Ac2CuOsO8 [P-1, triclinic] / DFT-r2SCAN / volume 13.9 A^3/atom
Au5Sn2Ge2 [C2/m, monoclinic] / DFT-r2SCAN / optical dielectric constant (real part, 633 nm) -9.7 / optical dielectric constant (imaginary part, 633 nm) 25
PtAl4B [I4_1/amd, tetragonal] / DFT-r2SCAN / optical dielectric constant (real part, 633 nm) 8.7 / optical dielectric constant (imaginary part, 633 nm) 10
NaMg2CoH8 [P-3m1, trigonal] / DFT-r2SCAN / electron density-of-states effective mass 1.6 m₀ / effective density of states in the conduction band at 300 K 5.1e+19 cm⁻³ / energy of the next conduction band above the lowest one 2.06 eV / m_h 1.8 m₀ / density of states effective mass of holes 2.0 m₀ / effective density of states in the valence band at 300 K 7.2e+19 cm⁻³